Calculated properties

[HSE06] h-BN [P63/mmc], B on N's site, at the measured lattice, charge +1, spin 1/2, about C1 symmetry, nucleus: B with 3 N at 1.44 to 1.46 Å, 3.83 Å from the atom with the most spin (remark: the state is in doubt; in a test radical the isotropic part was over 25% off the all-electron value): a_iso(¹¹B) = 11.2 MHz, ¹¹B anisotropic hyperfine constant b (A∥ = a + 2b) = 1.90 MHz